Calculated properties

| Formula | System | Theory | Remark | net Ir GPC at 400 °C [atoms/nm²] |
|---|---|---|---|---|
| AB-type thermal ALD process for Ir on Ir(111) (A = Ir(butadiene)Cp, B = HCHO) | doses: 10 Pa for 2 s then 100 Pa for 10 s, with 5 s purges | a mean-field microkinetic model on optB88-vdW//rev-vdW-DF2 (worse than guessing on published processes) | this model missed its lab check; the model has no sink for the precursor's carbon, so any that stays limits growth; no growth of Ir, with solid C favoured; that may be false, as this functional puts deposition too far uphill | 0.025 |